First-principles data

compound, system, method, remark, stable charge q between the valence and conduction band edges of a-In₂O₃ [e]
V_O with added H near the a-HfO₂/a-In₂O₃ interface, 6.5 Å from interface 1 on the amorphous In₂O₃ side, HSE06, one site in one model; shallow levels aren't counted; the passivant doesn't stay bonded at the defect; a nearby site is lower; a lower state of another sort isn't counted; its depth differs with its charge, 3